formula; space group; case; method; remark; result
amorphous Ga-Zn-O with Ga:Zn = 2:1; -; "O atom (bonded to 2 Ga and 1 Zn; 2.90 Å from the defect) at interstitial H (charge +1; as a hydroxyl; nearest metals Ga at 2.3 Å, Ga at 2.4 Å, Ga at 2.6 Å, Ga at 3.3 Å and Ga at 3.3 Å)"; r2SCAN meta-GGA; "not checked against measurements; a learned potential made the glass; without the cell's charged background, about 0.2 eV higher per unit of positive charge; with the core hole its sign may differ"; "initial-state O 1s binding-energy shift (relative to its element's mean in the defect-free film) -0.37 eV; initial-state O 1s binding-energy shift (relative to the same atom without the defect) -0.24 eV"
gaseous WOCl3; -; name: trichlorooxotungsten; binary-encounter-Bethe (BEB) theory on G0W0 levels//ωB97X-D3(BJ); not checked against measurements; "electron-impact ionization rate coefficient (Maxwellian electrons, kT = 2 eV) 3.1e-16 m³/s; electron-impact ionization rate coefficient (Maxwellian electrons, kT = 3 eV) 2.8e-15 m³/s; electron-impact ionization rate coefficient (Maxwellian electrons, kT = 5 eV) 2e-14 m³/s; electron-impact ionization rate coefficient (Maxwellian electrons, kT = 10 eV) 1.1e-13 m³/s"
intermediate of the gas-phase ligand exchange MoOF4 + Al(N(CH3)2)3 → MoO(N(CH3)2)F3 + Al(N(CH3)2)2F; -; singlet state, old and new bonds both present; ωB97X-D3(BJ); -; "Mo-F distance (bond that the reaction breaks) 2.23 Å; Mo-F Mayer bond order (bond that the reaction breaks) 0.32; Al-N distance (bond that the reaction breaks) 2.01 Å; Al-N Mayer bond order (bond that the reaction breaks) 0.51; Mo-N distance (bond that the reaction forms) 2.12 Å; Mo-N Mayer bond order (bond that the reaction forms) 0.72"
freestanding anatase (I41/amd) TiO₂ (101) slab with 6 cation layers; -; p(2×1), clean surfaces, 1 substitutional Sr at Ti sites with 1 O vacancy per 39 Å² cell, dopants in the surface cation layer; PBEsol on r²SCAN+rVV10 geometries; "the same calculation in r2SCAN+rVV10 missed its lab check; includes a lasting rearrangement of the host"; segregation energy from the film's middle (negative if favorable) -1.148 eV per Sr
bare Ge(100), with buckled dimers (p(2×2)); -; "reaction SiCl3* → SiCl2* + Cl* (further dissociation; following Si2Cl6 → SiCl3* + SiCl3*; the grafted Si is bonded to one Ge of the surface; SiCl3 = trichlorosilyl), 1.28 nm² cell"; r²SCAN+rVV10; -; zero-point correction to the reaction energy -0.01 eV
rock salt AlN with Dy on 25% of the cation sites; -; stress-free, one quasi-random Al36Dy12N48 cell; DFT-LDA; not checked against measurements; lattice constant a 4.300 Å
otherwise H-terminated Si(110); -; gain peak (mostly the umbrella of CH3 bonded to Si) in the infrared difference spectrum (after less before, reacting groups only, field normal to the surface, 20 cm-1 line width) of the step SiH3CH3(g) → SiH2CH3* + H* (at two bonded surface atoms (bare Ge and bare Ge)), simulation cell of 1.3 nm²; r²SCAN+rVV10; "not checked against measurements; the product may have lower forms"; infrared intensity gained (per cell, as that of one line of the same height) 3.6 km/mol
rearranged form of bare β-Si3N4(0001); -; one impact of a neutral 25 eV Ne atom, incident along the normal, aimed at a point 0.1 Å from the highest Si atom, on a line that passes 0.10 Å from Si 0.6 Å below the top and 1.66 Å from N at the top, slab at 0 K, depths below the host's highest atom, negative above it; r²SCAN molecular dynamics; one trajectory, not a mean; "kinetic energy of the slab (at 35.7 fs) 8.62 eV; kinetic energy of the slab (at 45.1 fs) 5.75 eV; kinetic energy of the slab (at 54.4 fs) 5.03 eV; kinetic energy of the slab (at 94.8 fs) 7.74 eV; kinetic energy of the slab (at 176.5 fs) 4.90 eV"
beta-Ga2O3; C2/m; Li on Ga's site next to a vacancy of O, charge +1, spin 1/2, on the Ga site with 4 O at a mean 1.84 Å and the O site with 3 Ga at a mean 1.91 Å, about C1 symmetry, nucleus: Ga with 6 O at 1.92 to 2.07 Å, 2.03 Å from the atom with the most spin; r²SCAN on HSE06 geometries; "the isotropic part lacks core polarization; in a test radical the isotropic part was over 25% off the all-electron value"; "isotropic ⁶⁹Ga hyperfine coupling a -51.9 MHz; axial ⁶⁹Ga hyperfine coupling b (A∥ = a + 2b) -0.58 MHz"
ordered Hf₀.₅Zr₀.₅O₂; Pc, monoclinic; Ga_Hf-Ta_Hf, polar orthorhombic phase, Hf and Zr in alternate (001) planes, charge +1, spin 1/2, about C1 symmetry, nucleus: Zr with 7 O at 2.01 to 2.35 Å, 2.35 Å from the atom with the most spin; HSE06 hybrid DFT; "a lower, rearranged state exists; the isotropic part is numerically unsure by about 3 MHz; the isotropic part lacks core polarization"; "principal ⁹¹Zr hyperfine value (smallest in size) 4.40 MHz; principal ⁹¹Zr hyperfine value (middle in size) 5.30 MHz; principal ⁹¹Zr hyperfine value (largest in size) 5.81 MHz"
amorphous In-Ga-O with In:Ga = 1:1; -; O atom (bonded to 2 In and 1 Ga at 1.88 to 2.17 Å), melt-quench model no. 8, without defects; HSE06 on r²SCAN geometries; "such values missed their lab check; a learned potential made the glass"; quadrupole coupling C_Q of ¹⁷O 5.90 MHz
the aqueous cleavage of the Si-H bond of Si(SiH3)3-H (a cluster model of silicon) by F⁻; -; no further explicit waters, etchant at 1 mol/L, associative path; ωB97M-V/C-PCM//B3LYP-D4; "this method missed its lab check; with so few waters the separated reactants lie too high, so the etchant seems too reactive"; "Gibbs energy of the reactant complex relative to the separated reactants (25 °C) -3.7 kJ/mol; Gibbs energy of the intermediate relative to the separated reactants (adduct, 25 °C) -27.8 kJ/mol; Gibbs energy of the product complex relative to the separated reactants (25 °C) 69.2 kJ/mol"